With r²SCAN, we obtain for B2 MgAg in Pm-3m a D(E) averaged from about 0.2 eV below to about 0.2 eV above E_F of 0.268 states/eV per atom and a mean magnitude of the group velocity on the Fermi surface of 13.27 10⁵ m/s. Calculations on GaIn2P3 in P3m1 with PET-OMAD-S (machine-learned potential) (remark: without LO-TO splitting) yield a top zone-centre optical mode of 350 1/cm. Calculations on T2-MgAl2C2 with LDA yield an effective mass of electrons of 0.36 m0. Calculations on rock-salt rubidium chloride with GGA-PBE yield an arithmetic mean of the Voigt and Reuss shear moduli of 7.70 GPa, a Young's modulus (Voigt–Reuss–Hill average) of 19.59 GPa, a single-crystal elastic constant C11 of 32.16 GPa, a single-crystal elastic constant C12 of 5.41 GPa and a single-crystal elastic constant C44 of 5.23 GPa. When RbCl (Fm-3m) is measured, the shear modulus is 7.5 GPa (cubic, polycrystal, 293 K), the Young's modulus is 21 GPa (cubic, polycrystal, 293 K), the C11 is 36.24 GPa (cubic, single crystal, 300 K), the C12 is 6.12 GPa (cubic, single crystal, 300 K) and the C44 is 4.8 GPa (rocksalt). Calculations on LaSnPb2 in P4/mmm with LDA yield a polycrystalline transverse sound velocity of 1.683 km s⁻¹ and an elastic-constant Debye temperature T_D of 185.6 K. With GGA-PBEsol, we obtain for W2VN3 in P-6m2 a volumetric mass density of 13.37 g cm⁻³, a mean nearest-neighbour distance of 2.125 Å, a cell parameter a of 2.816 Å, a unit-cell edge length c of 8.327 Å and a mean distance d_avg of the 6 nearest atoms from the W site of 2.160 Å. Calculations on rutile ruthenium oxide with GGA-PBEsol yield a B_0 of 285 GPa. Measurements on it find a bulk modulus of 270 GPa (rutile, isothermal). Calculations on fluorite-type PtGa2 in Fm-3m with r²SCAN yield a D(E) averaged from about 0.2 eV below to about 0.2 eV above E_F of 0.352 states/eV per atom and a mean magnitude of the group velocity on the Fermi surface of 11.40 10⁵ m/s.